We ran MS-PBEl on gold-site platinum (PtAu) (14-fold site) in tetragonal CaY2Au3 in P4/mmm (sublattice concentration 1/12) and found that its density of electronic states g(E) within roughly 0.4 eV on either side of the Fermi level is 0.554 states/eV per atom.
We ran DFT-PBEsol on a neutral gold-site vacancy (VAu) in tetragonal Pd9Ni2Au in P4/mmm (48-site supercell) and found that its density of electronic states g(E) within roughly 0.4 eV on either side of the Fermi level is 1.513 states/eV per atom, its spin polarisation of the electronic states near the Fermi level is -33.18 %, its total magnetic moment per cell is 14.02 μ_B and its maximum atom-resolved spin moment is 0.875 μ_B.
We ran vdW-DF3-opt2 on a neutral zinc-site vacancy (VZn) in orthorhombic Ba4Au3Zn in Pmm2 (32-site supercell) and found that its density of electronic states g(E) within roughly 0.4 eV on either side of the Fermi level is 0.786 states/eV per atom.
When a neutral Ag-on-Mg antisite (next to 4 Ag, 3 Ga and 7 Mg) in Mg6Ag2Ga in P-3m1 (36-atom cell) is calculated with rVV10, the density of electronic states g(E) within roughly 0.4 eV on either side of the Fermi level is 0.304 states/eV per atom.
We ran DFT-PBEsol on zinc-site copper (CuZn) in tetragonal MgAgZn2Se4 in I-42m (sublattice concentration 1/8) and found that its density of electronic states g(E) within roughly 0.4 eV on either side of the Fermi level is 0.520 states/eV per atom.
When orthorhombic Au7AgIn6Sn2 in Pmm2 is calculated with DFT (LDA), the density of electronic states g(E) within roughly 0.4 eV on either side of the Fermi level is 0.322 states/eV per atom.
When tetragonal Pd4NiAlP in P4/mmm is calculated with DFT-PBEsol, the density of electronic states g(E) within roughly 0.4 eV on either side of the Fermi level is 0.248 states/eV per atom.
We ran DFT-PBEsol on a neutral cesium-site vacancy (VCs) in hexagonal CsPrS2 in P6_3/mmc (32-site supercell) and found that its density of electronic states g(E) within roughly 0.4 eV on either side of the Fermi level is 1.451 states/eV per atom, its spin polarisation of the electronic states near the Fermi level is 99.98 %, its total magnetic moment per cell is 15 μ_B and its maximum atom-resolved spin moment is 1.909 μ_B.
When a neutral aluminum-site vacancy (VAl) in tetragonal MgZr2Al in P4/mmm (36-site supercell) is calculated with TM, the density of electronic states g(E) within roughly 0.4 eV on either side of the Fermi level is 0.875 states/eV per atom.
When tetragonal Ti10PtSb5 in I422 is calculated with DFT (LDA), the density of electronic states g(E) within roughly 0.4 eV on either side of the Fermi level is 0.983 states/eV per atom.
We ran DFT-HSE06 on aluminum-site germanium (GeAl) (next to 6 Rh and 2 Ru) in orthorhombic RuRh5Al6 in Immm (sublattice concentration 1/12) (remark: doubtful) and found that its density of electronic states g(E) within roughly 0.4 eV on either side of the Fermi level is 0.160 states/eV per atom.
We ran DFT-HSE06 on tetragonal CrPt12Pd3 in P4/mmm and found that its density of electronic states g(E) within roughly 0.4 eV on either side of the Fermi level is 0.744 states/eV per atom, its spin polarisation of the electronic states near the Fermi level is -38.41 % and its maximum atom-resolved spin moment is 3.330 μ_B.
We ran DFT-r2SCAN on trigonal Co7Pd4Ni3 in P3m1 and found that its density of electronic states g(E) within roughly 0.4 eV on either side of the Fermi level is 0.897 states/eV per atom, its spin polarisation of the electronic states near the Fermi level is -62.64 % and its maximum atom-resolved spin moment is 2.052 μ_B.
We ran rev-vdW-DF2 on trigonal Nb4Pt4S15Br in P3m1 and found that its density of electronic states g(E) within roughly 0.4 eV on either side of the Fermi level is 0.351 states/eV per atom.
When a neutral Hf interstitial in HfIn2 in P4/mmm (24-atom cell) is calculated with r2SCAN+D3(BJ), the density of electronic states g(E) within roughly 0.4 eV on either side of the Fermi level is 0.578 states/eV per atom.
When zirconium-site hafnium (HfZr) (next to 3 N) in rhombohedral Zr3CN in R3m (sublattice concentration 1/21) is calculated with r2SCAN+D3(BJ), the density of electronic states g(E) within roughly 0.4 eV on either side of the Fermi level is 0.501 states/eV per atom.